First-principles data

Within DFT (PBEsol), Ni₄S (P4̄2₁c, No. 114) is found to have a density of states within about 0.4 eV of the Fermi level of 1.003 states/eV per atom, a shear modulus (Hill average) of 71.97 GPa, a Young's modulus (Hill average) of 193.5 GPa, an elastic constant C11 of 306.6 GPa, an elastic constant C12 of 148.1 GPa and an elastic constant C13 of 164.0 GPa.
Within PET-MAD-S 1.6 (machine-learned potential), GaIn₂Sb₃ (C2/m, No. 12) (C2/m order) is found to have a formation energy of 0.00 eV per atom.
Nb₃TiSi₂Sn₂ (P6̄m2, No. 187) was studied in HSE06 hybrid DFT, where its density of states within about 0.4 eV of the Fermi level equals 0.414 states/eV per atom.
W3Mo3Pt2 (P-4m2) was studied in PET-OMat-S (machine-learned potential) (remark: without LO-TO splitting), where its highest zone-center phonon equals 209 cm⁻¹.
GaNi₆Ti (P4/mmm, No. 123) (+5.4% shear strain between [100] and [001]) was studied in DFT-LDA, where its density of states within about 0.2 eV of the Fermi level equals 0.779 states/eV per atom.
Within DFT-LDA, Sn₃In₃Cu₄ (P3m1, No. 156) is found to have a calculated band gap of 0.00 eV.
PtCo₃Fe (P2₁/m, No. 11) (at 8 GPa) was studied in HSE06 hybrid DFT, where its magnetic moment equals 1.90 μB per atom.
Nb₄Ti (C2/m, No. 12) was studied in vdW-DF-cx, where its density of states within about 0.2 eV of the Fermi level equals 1.459 states/eV per atom.
WSiO₄ (I4₁md, No. 109) (I41md order) was studied in DFT (PBEsol), where its volume equals 9.4 Å³ per atom.
Ta7Fe (Im-3m) was studied in EAM (force field), where its lowest optical phonon at the zone centre (negative if imaginary) equals 38.18 cm⁻¹.
chalcopyrite GaCuS₂ (I4̄2d, No. 122) (-2% uniaxial strain along [110]) was studied in HSE06 hybrid DFT, where its lattice constant a equals 5.305 Å, its lattice constant c equals 10.63 Å, its density equals 4.381 g/cm³, its mean distance to the nearest neighbour equals 2.289 Å, its shortest distance from S to its first shell of neighbours equals 2.282 Å and its longest distance from S to its first shell of neighbours equals 2.316 Å. When unstrained GaCuS2 (chalcopyrite, I-42d) is measured, a = 5.36, c = 10.49 Å (298 K). When unstrained GaCuS2 (gallite, I-42d) is measured, the density is 4.36 g/cm³.
Within HLE16, BaZn2O3 (Immm) is found to have a hole mass (harmonic mean over directions) of 1.162 m_e.
Within DFT (PBEsol), 33R-SiC (+1.2% biaxial strain in the (10-10) plane) is found to have an electron effective mass of 0.49 electron masses. In experiments on unstrained SiC (phase not stated), the electron mass is 0.6 m_e (mean value).
Nb₂O₅ (P1̄, No. 2) (at 12 GPa) was studied in HSE06+D3, where its electron effective mass equals 1.25 electron masses. Measurements on Nb2O5 (phase not stated) at ambient pressure find an electron mass of 3 m_e (density-of-states).
Within DFT (PBEsol), FePSe (P21/c) (+1.5% uniaxial strain along [001], other dimensions held) (remark: doubtful: the gap is so narrow that the bands may be inverted) is found to have an electron effective mass of 1.94 electron masses.
FeMn₅Ni₆ (C2/m, No. 12) was studied in PBEsol+DMFT, where its largest lasting moment of a d shell in the paramagnet equals 2.551 μB and its largest instantaneous moment of a d shell equals 3.020 μB.
C22H19NOSe (P1) (at 1 GPa) was studied in HSE06+D3(BJ) (remark: without LO-TO splitting), where its highest zone-center phonon equals 3245 cm⁻¹.
Within PET-OMAD-S (machine-learned potential), ordered Mg₀.₅Hg₀.₅S₀.₇₅Se₀.₂₅ (R3m, No. 160) is found to have a lowest optical phonon at the zone centre (negative if imaginary) of 20.18 cm⁻¹.
Bi₂HgHf₆ (P6̄2m, No. 189) was studied in TM, where its density of states within about 0.2 eV of the Fermi level equals 0.538 states/eV per atom.
Within HSE06 hybrid DFT, CsGa5S8 (C2/m) is found to have a calculated smallest direct gap of 2.837 eV.
Within HSE06 hybrid DFT, InPd₆Gd₂ (P3̄m1, No. 164) is found to have a spin polarisation near the Fermi level of 4.59 % and a largest spin moment on one atom of 7.098 μB.
CdS (R3m, No. 160) (+3% uniaxial strain along [1-100], other dimensions held) was studied in r2SCAN meta-GGA, where its electron effective mass equals 0.15 electron masses. Experimentally, unstrained CdS (P63mc) has an electron mass of 0.2 m_e (300 K).
Within DFT (PBEsol), IrSbTe (Pmn21) is found to have a volume of 22.8 Å³ per atom.
Ac₂CaO₄ (I4/mmm, No. 139) was studied in SevenNet-0 (machine-learned potential), where its volume equals 17.4 Å³ per atom.
Within AM05, InZnY (P6₃/mmc, No. 194) (remark: doubtful: it includes the strain energy of another functional's geometry) is found to have an energy relative to the C2/m structure of -9.96 meV/atom.
Within SevenNet-l3i5 (machine-learned potential), BaSr2Ti3O9 (P-3m1) (+1.6% biaxial strain in the (0001) plane) is found to have a volume of 12.8 Å³ per atom.
Within DFT-LDA, FeRbCl₃ (Pm3̄m, No. 221) (remark: doubtful: it includes the strain energy of another functional's geometry) is found to have a formation energy of -1.35 eV per atom.
Within MEAM (force field), Co₂Cr (Cmcm, No. 63) (+1% biaxial strain in the (001) plane) is found to have an energy relative to the unstrained cell of 1.822 meV/atom and a mean in-plane stress, positive in tension of 2.716 GPa.
Within optB88-vdW, AlPt₄Nb₂Ti (R3̄m, No. 166) (remark: doubtful: it includes the strain energy of another functional's geometry) is found to have a formation energy of -0.66 eV per atom.
Within DD-r2SCANH, SiSeO (P31) is found to have a calculated smallest direct gap of 5.171 eV.
Within DFT (PBEsol), CdHgZnTe3 (P3m1) is found to have a volume of 32.2 Å³ per atom.
CeOF (P4/nmm, No. 129) was studied in PBEsol+SOC, where its density of states within about 0.2 eV of the Fermi level equals 1.874 states/eV per atom, its largest spin moment on one atom equals 0.743 μB and its largest orbital moment on one atom, in size equals 0.674 μB.